First-principles data

cubic Br6Rb2U (Fm-3m, #225); HSE (remark: doubtful); density of states within about 0.2 eV of the Fermi energy: 0.921 states/eV per atom; spin polarisation near the Fermi level: 100 %
Ta2CrCu (P4/mmm); HSE; calculated band gap: 0.00 eV
Ti2Ni2In (P4/mbm); GGA-PBEsol; density of states within about 0.2 eV of the Fermi energy: 0.645 states/eV per atom
CoAlSn (Pnma), on the lattice of CoAlGe; GGA-PBEsol; density of states within about 0.4 eV of the Fermi energy: 0.500 states/eV per atom
trigonal O6RuSrTe (P312, #149); r²SCAN; highest spin magnetic moment among all atomic sites: 1.531 μ_B
La12NiAuIn4 (P-62m); PET-OMat-S (machine-learned potential); cell volume per atom: 32.0 Å³/atom
tetragonal MnPt9Sc2 (I4/mmm, #139), I4/mmm order with 67% unlike pairs; GGA-PBEsol (remark: not the ground state); calculated band gap: 0.00 eV
In2GaAlO6 (Cm), +1% biaxial strain in the (010) plane; GGA-PBEsol (remark: doubtful); hole eff. mass (directional harmonic avg.): 3.389 m_0
In3GaN4 (R-3m); SCAN0; calculated direct gap E_g,dir: 2.451 eV
trigonal Al4Ga4SSe7 (P3m1, #156); PET-MAD-S 1.6+D3(BJ) (machine-learned potential); lowest zone-center optical phonon frequency (negative if imaginary): 14.04 cm^-1
trigonal BeCd3Se6Zn2 (P3m1, #156); PET-MAD-S 1.6 (machine-learned potential); E_f: -0.77 eV atom⁻¹
trigonal GeMn2Rh3 (P-3m1, #164), at 6 GPa; MS-PBEl; density of states within about 0.2 eV of the Fermi energy: 0.239 states/eV per atom; spin polarisation near the Fermi level: 91.52 %; highest spin magnetic moment among all atomic sites: 3.780 μ_B
cubic Cr11Si5 (Pm-3m, #221); MACE-MPA-0 (machine-learned potential); incompressibility: 194 GPa
hexagonal Al3AuHf3Rh2 (P-62m, #189); GGA-PBEsol; cell volume per atom: 17.1 Å³/atom
ScPd5As (P4/mmm); HSE; lowest zone-center optical phonon frequency (negative if imaginary): 94.44 cm^-1
orthorhombic Hf3NiO (Cmcm, #63), on the lattice of Hf3NiN; WC; density of states within about 0.2 eV of the Fermi energy: 0.687 states/eV per atom
orthorhombic Al7InN2P6 (Pmm2, #25); r²SCAN; E_f: -0.64 eV atom⁻¹
hexagonal Nb4Pd3 (P6/mmm, #191); GGA-PBEsol; E_f: -0.22 eV atom⁻¹
tetragonal CoNb3 (P4/mmm, #123), on the lattice of Nb3Ru; AM05; net magnetization: 0.23 Bohr magnetons per atom
orthorhombic CoCu2S4Sn (Fmm2, #42), -1% uniaxial strain along [010]; GGA-PBEsol; highest spin magnetic moment among all atomic sites: 1.856 μ_B; energy relative to the unstrained structure: 0.562 meV atom⁻¹; stress along the uniaxial loading direction (positive for tension): -0.899 GPa
triclinic Au5S4Sc (P-1, #2); HSE; calculated band gap: 0.78 eV
rhombohedral CoFe6 (R-3m, #166), on the lattice of CoCu6; vdW-DF2; density of states within about 0.2 eV of the Fermi energy: 1.630 states/eV per atom; spin polarisation near the Fermi level: 19.64 %; highest spin magnetic moment among all atomic sites: 1.636 μ_B
corundum-type Mg4Ta2O9 (P-3c1), at 6 GPa; mBJ; calculated direct gap E_g,dir: 5.912 eV
B3GaN2P2, ultrathin sheet, +1% uniaxial strain in its plane, at right angles to a shortest lattice vector; vdW-DF3-opt2 (remark: doubtful); E_vac − E_VBM: 5.35 eV
orthorhombic Pb5SSe2Te2 (Imm2, #44), +1% uniaxial strain along [010]; HSE; lattice parameter a: 4.420 Å; lattice parameter b: 6.361 Å; lattice parameter c: 22.15 Å; density: 7.899 g/cm³; average nearest-neighbor distance ⟨d_NN⟩: 3.075 Å; distance from lead to the closest atom in its first coordination shell: 2.990 Å
tetragonal Nb7Ta (I4/mmm, #139); GGA-PBEsol; calculated band gap: 0.00 eV
monoclinic Cu2HgPbS3Se (Cc, #9); HSE (remark: doubtful: it includes the strain energy of another functional's geometry); E − E(Cm ordering): 15.26 meV atom⁻¹
tetragonal F5Nb (P4/n, #85), at 6 GPa; rev-vdW-DF2 (remark: doubtful); hole eff. mass (directional harmonic avg.): 4.840 m_0
tetragonal Au4Cu3Zn (I4/mmm, #139); GGA-PBEsol; density of states within about 0.2 eV of the Fermi energy: 0.305 states/eV per atom
triclinic C8H16N2O8S2 (P-1, #2), -1% uniaxial strain along [001]; r2SCAN+D3(BJ); calculated direct gap E_g,dir: 3.703 eV
cubic Cl6Cs2LiMn (Fm-3m, #225); TPSS; E_f: -1.61 eV atom⁻¹
rhombohedral F3In (R-3c, #167), on the lattice of IrF3; GGA-PBEsol; effective mass of electrons: 0.46 m_0